Crystal & Case & Functional & Remark & Switching barrier [meV per formula unit] & Energy of the reversed state relative to the start, with the dopants left in place [meV per formula unit] & Spontaneous polarization (half the charge switched along c) [μC/cm²] \\
\hline
wurtzite Al0.75Sc0.25N with Ca on 2.08% of the cation sites and Hf on 2.08% of the cation sites & stress-free, one quasi-random Al34Sc12HfCaN48 cell, uniform polarization reversal through the layered hexagonal structure & PBEsol & not checked against measurements & 82.7 & 8.9 & 113.0 \\